DFT results

Compound; Symmetry; Case; Theory; Result
ScGaAl₂N₄; Cm; -4.5% [010] uniaxial strain; PBEsol; "largest Sc–ligand distance in the first coordination shell 2.079 Å; ⟨ε⊥⟩ 1.183 %"
La₂ScLuO₆; Pm; +0.5% [001] uniaxial strain; PBE; "largest Sc–ligand distance in the first coordination shell 2.047 Å; ⟨ε⊥⟩ -0.159 %"
ScTi₃C₄; Cmmm; (010)-plane biaxial strain: -3%; PBEsol; "largest Sc–ligand distance in the first coordination shell 2.256 Å; strain along the (010) plane normal 1.406 %"
Sc₇Cl₁₀; C2/m; (001)-plane biaxial strain: -1.5%; PBEsol; "largest Sc–ligand distance in the first coordination shell 2.653 Å; strain along the (001) plane normal 1.075 %"